First-principles data

Compound; Symmetry; Case; Functional; Remark; Result; lab value
BaCr2O5; Pmmn; +4.5% strain along [001], no Poisson relaxation; PBEsol; -; magnetization M 0.00 μB per atom; -
FeB-type ZrGe; -; external pressure of 2 GPa; optB86b-vdW; -; D(E) averaged from about 0.2 eV below to about 0.2 eV above E_F 0.241 states/eV per atom; -
Ge2Sn2S3Te; Cm; -; PET-MAD-S 1.6 (machine-learned potential); doubtful: it relaxed to a cell whose proportions differ from the given one's by over 8%; E_f -0.24 eV atom⁻¹; -
C6H14N4O4Te2; P-1; -; HSE06+D3(BJ); doubtful: it includes the strain energy of another functional's geometry; E_f -0.35 eV atom⁻¹; -
TaPt6Sn; P4/mmm; -; TM; -; atomic volume 15.8 Å3/atom; -
Ti6PdSe2; P-62m; at the lattice parameters of Zr6PdSe2; HSE06; -; D(E) averaged from about 0.2 eV below to about 0.2 eV above E_F 0.439 states/eV per atom; -
Sn6Si3C; I-4m2; at 4 GPa; HSE06; -; computed E_gap 0.00 eV; -
Ga2AlB2P5; R3m; -1% uniaxial strain along [0001]; r2SCAN; -; atomic volume 16.7 Å3/atom; -
Sc2SbTe; R-3m; -; PBEsol; -; lowest optical phonon frequency at Γ (imaginary shown as negative) 119.8 cm⁻¹; -
Sc4RhCu2In; R-3m; external pressure of 4 GPa; PBEsol; -; atomic volume 17.1 Å3/atom; -
Tl2RuCl2Br4; C2/m; -; r2SCAN; -; atomic volume 29.1 Å3/atom; -
RbGeTe2; I4/mcm; -; r2SCAN; -; computed E_gap 0.00 eV; -
3R-Nb2CS2; -; -; r2SCAN+rVV10; -; computed E_gap 0.00 eV; Nb2CS2 (MXene): band gap 0 eV (a metal, no gap)
Zr3Pt2Se10; C2/m; -; LDA; -; computed E_gap 0.26 eV; -
C6H2F2N2O; P2_12_12_1; -; HSE06+D3(BJ); -; conduction-band effective mass 3.79 m_e; -
Cu7Al; I4/mmm; -; r2SCAN; -; atomic volume 11.8 Å3/atom; -
IrSbTe; P21/c; -; PET-MAD-S 1.6 (machine-learned potential); without LO-TO splitting; highest phonon wavenumber at q = 0 (without LO–TO splitting) 212 cm⁻¹; -
Cu2ZnSiSSe3; Cm; ordered, space group Cm, 50% unlike pairs; HSE06; -; E_f -0.58 eV atom⁻¹; -
ZrMoSi; Pnma; biaxially strained by +0.75% in the (001) plane; r2SCAN; -; atomic volume 17.0 Å3/atom; -
Y2Cr2CSi2; C2/m; -; r2SCAN; -; "cell parameter a 10.54 Å; cell parameter along the b axis 3.722 Å; c lattice constant 6.972 Å; density 5.222 g/cm3; mean NN distance 2.233 Å; β (conventional cell) 125.6 °"; -
AgHF2; P6_3/mmc; biaxially strained by +2.4% in the (0001) plane; HSE06; -; conduction-band effective mass 0.60 m_e; -
C6H12N4O8Si; P-1; -; TPSSh; -; computed E_g (direct) 4.440 eV; -
C17H10FN3O2; P-1; external pressure of 4.5 GPa; rVV10; without LO-TO splitting; highest phonon wavenumber at q = 0 (without LO–TO splitting) 3220 cm⁻¹; -
Nb3Ru5Co4; Pmmm; -; optB86b-vdW; -; atomic volume 13.4 Å3/atom; -